First-principles data

Crystal, Symmetry, System, Theory, Remark, Result
trigonal Zn3BeS4, "P3m1, #156", -2% (11-20) biaxial strain, PBEsol+D3, -, m_e* 0.21 m_e
trigonal GaInSSe, "P3m1, #156", -, MACE-MPA-0+D3(BJ) (machine-learned potential), -, average volume per atom 25.9 Å³ per atom
hexagonal Fe2SeTe, "P-6m2, #187", -1.5% uniaxial strain parallel to [1-100], PBEsol, -, mean strain normal to the load axis 0.440 %
trigonal NiCo2Ir, "P3m1, #156", -, PBE, doubtful: it includes the strain energy of another functional's geometry, formation energy per atom 0.07 eV per atom